Rh self-diffusion along the coincidence interface of Rh(111) with bcc Ta(110), matched at 6:5 surface cells, rotated by 19.5°, Ta strained by -0.4% and -2.4% by DFT-PBEsol (remark: the same calculation in r2SCAN missed its lab check; an idealized interface; metastable, as the host can rebuild around the defect; the defect probably lies lower away from the interface) → E_f(Rh_i) 4.02 eV
Rh self-diffusion along the coincidence interface of Rh(111) with O-terminated α-quartz SiO2(0001), matched at 13:4 surface cells, rotated by 13.9°, SiO2 strained by -1.5% and -1.5% by DFT-r2SCAN (remark: this method missed its lab check; an idealized interface; metastable, as the host can rebuild around the defect) → E_f(Rh_i) 0.81 eV